Calculated properties

r²SCAN run on Zr at the Σ13 (510)[001] symmetric tilt grain boundary in bcc Mo, substituting for Mo 3.5 Å from the boundary plane, one solute atom per 0.76 nm² (remark: this method missed its lab check) finished: energy change on moving the solute from a substitutional site in bulk Mo to the segregation site = -0.08 eV